Calculated properties

Formula	Symmetry	Functional	Result
MnTiTe4	#12	DFT-HSE06	DOS within ~0.2 eV of E_F 0.300 states/eV per atom; spin polarisation of the electronic states near the Fermi level 54.60 %; largest local spin magnetic moment μ_spin 4.005 Bohr magnetons
TiW2	P63/mmc	rMS-RPBEl	volume 17 Å^3/atom